Simulation summary

compound & space group & theory & remark & energy of mixing from PdSnSe3 and PdSnS3 in the C2/m structure [meV/atom] \\
\hline
Sn₂Pd₂Se₅S & Cm & HSE06 & doubtful: it includes the strain energy of another functional's geometry & -4.318 \\